Computed values

tetragonal ordered In₀.₅Ga₀.₅Se₀.₅Te₀.₅ (P4₂/mcm); PBE; ΔE relative to the Fmmm configuration 0.850 meV atom⁻¹